Computed values

A S-vacancy complex in diamond cubic Si (charge -1, spin 1/2, about Cs symmetry, nucleus: Si with 3 Si at 2.36 to 2.43 Å, with the most spin, mean of 2 alike) was studied in PBEsol on HSE06 geometries (remark: not a gapped ground state in this method; sensitive to the k-mesh; rough, as it's sensitive to the k-mesh; the isotropic part lacks core polarization), where its isotropic hyperfine interaction with the ²⁹Si nucleus equals -201 MHz and its anisotropic ²⁹Si hyperfine constant b (A∥ = a + 2b) equals -7.24 MHz.